Computed values

According to r2SCAN+rVV10, Cl1 K1 Se2 U1 [P21/m, no. 11] has a Se 4p-band center vs. EF (occupied states) of -2.71 eV, a 3p orbital population per Cl atom (occupied states) of 5.4 and a Cl 3p-band center vs. EF (occupied states) of -4.18 eV.

At the r2SCAN meta-GGA level, Au2 Pd1 Sr1 [R-3m, no. 166] shows an elastic constant C11 of 139 GPa, an elastic constant C12 of 77.0 GPa, an elastic constant C13 of 70.1 GPa, an elastic constant C33 of 157 GPa, an elastic constant C44 of 33.7 GPa and an elastic constant C14 of 5.6 GPa.

According to r2SCAN+rVV10 shifted to the HSE06 gap, Be1 Cl3 H4 N1 [P1, no. 1] has a refractive index for 589 nm light polarised at an angle of 34° to the b-axis of 1.67, an index of refraction at 52° to the a-axis for a wavelength of 589 nm of 1.68 and an index of refraction at 40° to the a-axis for a wavelength of 589 nm of 1.69.

According to r2SCAN meta-GGA, Cu1 Pd1 Ti2 [I4/mmm, no. 139] has an electric field gradient Vzz at Ti of 0.25 ×10²¹ V/m², a quadrupole asymmetry parameter for titanium of 0.00, a magnitude of the Ti quadrupole coupling constant of 1.48 MHz, a Ti NQR frequency ν_NQR (highest line) of 0.318 MHz, an electric field gradient Vzz at Pd of -5.57 ×10²¹ V/m² and a quadrupole asymmetry parameter for palladium of 0.00.

At the r2SCAN meta-GGA level, Na3 O6 Pd1 Zn2 [C2/m, no. 12] shows a magnetic moment per atom of 0.08 μB per atom.

According to r2SCAN meta-GGA, Au1 Co2 Nb2 [P4/mbm, no. 127] has a ρλ figure of merit along the worst transport axis of 21.8 ×10⁻¹⁶ Ω m².

At the r2SCAN meta-GGA level, Ce2Ni3Si5 [Ibam] (remark: metallic, and in good metals electrons carry most of the heat) shows a Pugh's ratio B/G of 1.54, a P-wave velocity VP of 6.13 km s⁻¹, a sound velocity vT (shear mode) of 3.62 km s⁻¹, an average sound velocity of 4.01 km s⁻¹, a Debye temperature θD of 478 K and a κph,min of 1.2 W/m-K.

According to r2SCAN meta-GGA, Ga2 Ni1 Sr2 [C2/m, no. 12] has a N(EF) of 0.65 per eV per atom.

At the r2SCAN meta-GGA level, B2 Co5 Mg2 Nb1 [P4/mbm, no. 127] shows a magnetic moment per atom of 0.00 μB per atom.

According to r2SCAN meta-GGA, Au1 C1 La2 Ru1 [P4/mmm, no. 123] has an average atomic basin volume of lanthanum from Bader analysis of 21.8 Å^3, an average atomic basin volume of ruthenium from Bader analysis of 23.3 Å^3, an average atomic basin volume of gold from Bader analysis of 31.3 Å^3 and an average atomic basin volume of carbon from Bader analysis of 12.7 Å^3.

At the r2SCAN meta-GGA level, EuIrGa2 [Cmcm] shows a density of states at the Fermi level with spin-orbit coupling of 0.90 per eV per atom.

According to r2SCAN meta-GGA, Ba4 Na2 O11 W2 [Amm2, no. 38] has a conduction-band density-of-states effective mass of 2.5 m_0, a Nc at 300 K of 1e+20 per cm³, a gap to the next-higher conduction band of 0.04 eV, a hole effective mass of 6.4 m_0, a valence band DOS mass of 8.2 m_0 and an effective density of states at the valence band edge at 300 K of 5.8e+20 per cm³.

At the r2SCAN meta-GGA level, Mg1 Pd2 Si2 Sr1 [P-3m1, no. 164] shows an electric field gradient Vzz at Si of 2.09 ×10²¹ V/m² and a quadrupole asymmetry parameter for silicon of 0.00.

At the r2SCAN meta-GGA level, Fe2 Ga1 Mn1 [I4/mmm, no. 139] shows a D_calc of 7.69 g/cm³.

At the r2SCAN+rVV10 level, Bi1 Pt2 Te1 [P-3m1, no. 164] shows an imaginary part of the dielectric constant due to interband transitions at 0.5 eV of 41, an imaginary part of the dielectric constant due to interband transitions at 0.75 eV of 35, an imaginary part of the dielectric constant due to interband transitions at 1 eV of 29, an imaginary part of the dielectric constant due to interband transitions at 1.25 eV of 37, an imaginary part of the dielectric constant due to interband transitions at 1.5 eV of 37 and an imaginary part of the dielectric constant due to interband transitions at 2 eV of 27.

At the r2SCAN meta-GGA level, CrPd14Bi [P4/mmm] shows a Cr atomic magnetic moment μ(Cr) of 3.42 μ_B.

According to r2SCAN+rVV10, Cd1 Cl4 Sn1 [P2/m, no. 10] has a formation energy per atom of -1.26 eV/atom.

At the HSE06 hybrid DFT level, Co1 Gd3 Ge2 [Pnma, no. 62] shows a theoretical VBM–CBM gap of 0.00 eV.

According to r2SCAN meta-GGA, Gd2 Ge1 Mo1 O8 [I-4, no. 82] has a 5d orbital population per Gd atom (occupied states) of 1.1, a band center ε_5d − E_VBM of occupied Gd states of -3.00 eV, a 4f orbital population per Gd atom (occupied states) of 7.1, a band center ε_4f − E_VBM of occupied Gd states of -2.26 eV, a 4s orbital population per Ge atom (occupied states) of 0.6 and a band center ε_4s − E_VBM of occupied Ge states of -6.25 eV.

According to r2SCAN meta-GGA, Mn1 Na2 Se6 Ti2 [C2/m, no. 12] has an onset of opposite-spin states below the top of the valence band of 0.36 eV and an opposite-spin CBM relative to the overall CBM of 0.03 eV.

At the r2SCAN+rVV10 level, iridium ditelluride [C2, no. 5] shows a mean imaginary dielectric constant ε₂ due to interband transitions at wavelengths of 800 to 2500 nm of 25.

According to r2SCAN meta-GGA, Mg1 Sc1 Y2 [P4/mmm, no. 123] has a N(EF) of 0.87 per eV per atom.

At the r2SCAN meta-GGA level, Dy1 F8 Gd1 Li2 [I-4, no. 82] shows a first-neighbor distance r(Li–F) of 1.89 Å, a first-neighbor distance r(Dy–F) of 2.24 Å and a first-neighbor distance r(Gd–F) of 2.29 Å.

According to r2SCAN meta-GGA, F6 K1 Si1 Tl1 [P312, no. 149] has a first-neighbor distance r(Si–F) of 1.70 Å, a first-neighbor distance r(K–F) of 2.58 Å and a first-neighbor distance r(Tl–F) of 2.84 Å.